Computed values

Crystal & Case & Functional & Remark & Energy of mixing from Bi2SeTe2 and Bi2STe2 as such sheets [meV/atom] \\
\hline
Bi6 S1 Se2 Te6 & nanosheet & MACE-MPA-0 (machine-learned potential) & doubtful: the cell and its end members may not have kept one structure & 2.225 \\